Simulation summary

monoclinic Sn2NbSe2S4 in C2/m, +0.75% equibiaxial strain in (001); rVV10; N(E) within ~0.2 eV of EF: 0.332 states/eV per atom; E(ε) − E(0): 0.707 meV per atom; average in-plane stress (tensile positive): 0.617 GPa